Simulation summary

α-Al2O3 (space group R-3c), Zn on Al's site next to Zr on Al's site, charge -1, spin 1/2, about C1 symmetry, nucleus: Al with 6 O at 1.81 to 2.00 Å, 3.29 Å from the atom with the most spin | HSE06 (remark: the isotropic part lacks core polarization) | principal ²⁷Al hyperfine coupling of smallest magnitude 14.5 MHz | intermediate-magnitude principal component of A(²⁷Al) 15.5 MHz | largest-magnitude principal value of the ²⁷Al hyperfine tensor 17.3 MHz
wurtzite AlN (space group P63mc), O on N's site next to O on N's site, charge +1, spin 1/2, about Cs symmetry, nucleus: Al with 3 N at 1.88 to 1.91 Å and 1 O at 1.98 Å, 2.96 Å from the atom with the most spin, mean of 2 alike | HSE06 (remark: this charge is never the stable one; the isotropic part lacks core polarization) | principal ²⁷Al hyperfine coupling of smallest magnitude 24.1 MHz | intermediate-magnitude principal component of A(²⁷Al) 24.6 MHz | largest-magnitude principal value of the ²⁷Al hyperfine tensor 47.5 MHz